BiPS4 (space group Ibca); r2SCAN+rVV10; number of electrons in occupied 6s states per Bi atom 2.0; VBM-referenced center of mass of the occupied Bi 6s partial DOS -9.84 eV; number of electrons in occupied 6p states per Bi atom 2.1; number of electrons in occupied 3p states per P atom 2.8; number of electrons in occupied 3p states per S atom 4.5; VBM-referenced center of mass of the occupied S 3p partial DOS -2.28 eV
GeO6SiSn (space group P312, no. 149); r2SCAN shifted to the HSE06 gap; zero-frequency electronic refractive index 1.88; ε∞ 3.55; 589 nm refractive index 1.91; zero-frequency electronic birefringence Δn(0) 0.030; Δn(589 nm) 0.028; Abbe value 51
Fe4RhV (space group F-43m, no. 216); r²SCAN; ħω_p 3.24 eV; rms band velocity at the Fermi level 2.00 ×10⁵ m/s; product of resistivity and mean free path 13.7 ×10⁻¹⁶ Ω m²; spin polarisation of the current 40 %
FeHf5Ru4 (space group P4/mmm, no. 123); r²SCAN; ⟨q_Bader⟩(Hf) 1.52 e; ⟨q_Bader⟩(Fe) -1.24 e; ⟨q_Bader⟩(Ru) -1.59 e